Computed values

1. YTlSeTe in R3m, No. 160: HSE06 calculated widest gap near the Fermi level 1.458 eV, calculated gap between filled and empty levels 1.458 eV
2. La2In in Pnma, (010) surface, 5.5 Å film: HSE06 calculated band gap 0.00 eV
3. Gd2CuO4 in Cmce, No. 64: PBEsol density of states within about 0.4 eV of the Fermi level 0.192 states/eV per atom, spin polarisation near the Fermi level 32.47 %, largest spin moment on one atom 6.839 μB
4. Be3HgTe3S in R3m, No. 160: MACE-MPA-0 (machine-learned potential) transverse speed of sound in a polycrystal 2.361 km/s, elastic Debye temperature 272.9 K
5. (001)-oriented HfCoSi surface in Pnma, No. 62, 3.5-Å-thick slab: BEEF-vdW work function 3.82 eV
6. BaNiGe in Cmce, No. 64: r2SCAN+rVV10 density of states within about 0.4 eV of the Fermi level 0.691 states/eV per atom
7. VNi2Zn in P4/mmm, neutral O interstitial, 32-atom cell: r2SCAN largest shift of a host atom 0.245 Å
8. AgRh3NiPt4 in Fmm2, No. 42: r2SCAN+rVV10 calculated band gap 0.00 eV
9. CaPd2O4 in I41/a, No. 88: AM05 density of states within about 0.4 eV of the Fermi level 0.741 states/eV per atom
10. RbTlLaInO4 in P2/m, No. 10: PBEsol energy of mixing from Rb2LaInO4 and Tl2LaInO4 in the P2/m structure 0.259 meV/atom
11. Ni3N in P6322, neutral N vacancy, 24-atom cell: LDA density of states within about 0.4 eV of the Fermi level 1.013 states/eV per atom
12. (100)-oriented RhCuSe4 surface in P2/m, No. 10, 9.6-Å-thick slab: r2SCAN mean distance to the nearest neighbour 2.417 Å, distance between the film's outermost nuclei 7.783 Å, shortest distance between two atoms 2.381 Å